formula & theory & remark & n-type Schottky barrier height [eV] & p-type Schottky barrier height [eV] \\
\hline
AgInTe$_{2}$(110) covered by AuZn(110) & r²SCAN+rVV10 with HSE06 band edges & this method failed a lab check: a barrier's change between two metals on one substrate & 0.171 & 0.626 \\
Fm-3m Ag(100) on F-43m ZrCoBi(100) & r²SCAN+rVV10 with HSE06 band edges & this method failed a lab check: a barrier's change between two metals on one substrate & 0.605 & 0.690 \\